Calculated properties

We ran hybrid DFT (HSE06) on Ge2SiN4 [I-42d, No. 122] (-2% uniaxial strain along [001]) and found that its avg. transverse strain εT is 0.698 %.
We ran DFT (r2SCAN) on Ta5C3P2 [R-3m, No. 166] (-1.5% uniaxial strain along [0001]) and found that its avg. transverse strain εT is 0.523 %.
We ran DFT (PBEsol) on CoCeSi [P4/nmm, No. 129] (-0.75% uniaxial strain along [001]) and found that its avg. transverse strain εT is 0.244 %.
When wurtzite ZnTe [P63mc] (+1% uniaxial strain along [11-20]) is calculated with hybrid DFT (HSE06), the avg. transverse strain εT is -0.266 %.
We ran DFT (r2SCAN) on Ni3In [P63/mmc] (-1.6% uniaxial strain along [0001]) and found that its avg. transverse strain εT is 0.505 %.
We ran DFT (r2SCAN) on Sc3Ti5N8 [R-3m] (-1% uniaxial strain along [1-100]) and found that its avg. transverse strain εT is 0.213 %.
We ran DFT (r2SCAN) on GaCu8 [I4/mmm, No. 139] (-1% uniaxial strain along [001]) and found that its avg. transverse strain εT is 0.462 %.
When Ruddlesden-Popper Sr2TiO4 [I4/mmm] (+1.5% uniaxial strain along [110]) is calculated with DFT (PBEsol), the avg. transverse strain εT is -0.361 %.
When Co8Fe [I4/mmm, No. 139] (+2% uniaxial strain along [110]) is calculated with DFT (PBEsol), the avg. transverse strain εT is -0.698 %.
We ran DFT (r2SCAN) on Ti3Y5N8 [R-3m, No. 166] (+0.8% uniaxial strain along [1-100]) and found that its avg. transverse strain εT is -0.165 %.
We ran DFT (PBEsol) on 4H-ZnS (-1% uniaxial strain along [0001]) and found that its avg. transverse strain εT is 0.253 %.
When MgAg2SiTe4 [I-42m] (-1.5% uniaxial strain along [110]) is calculated with hybrid DFT (HSE06), the avg. transverse strain εT is 0.517 %.
We ran hybrid DFT (HSE06) on MgHg2ZnTe4 [P-4m2] (+1% uniaxial strain along [001]) and found that its avg. transverse strain εT is -0.377 %.
When gamma′-Co3Ti (+1.6% uniaxial strain along [111]) is calculated with DFT (PBEsol) (remark: doubtful), the avg. transverse strain εT is -0.368 %.
When rhombohedral graphite (C) (+2% uniaxial strain along [0001]) is calculated with r²SCAN+rVV10, the avg. transverse strain εT is 0.007 %.
When defect chalcopyrite Ga2MnSe4 (+1% uniaxial strain along [001]) is calculated with hybrid DFT (HSE06), the avg. transverse strain εT is -0.393 %.